[PBE0] ScLuF6 in P2/m, No. 10, on the lattice of YLuF6: calculated direct band gap = 8.355 eV
[HSE06@PBE] KLiH2Te2 in Pm, No. 6, -0.8% uniaxial strain along [001]: calculated direct band gap = 3.100 eV
[HSE06@PBE] GaAl5Sb6 in Pm, No. 6, +1.12% shear strain between [010] and [100]: calculated direct band gap = 1.460 eV
[HSE06@PBE] BeZnS2 in P3m1, No. 156, -3% biaxial strain in the (0001) plane: calculated direct band gap = 4.090 eV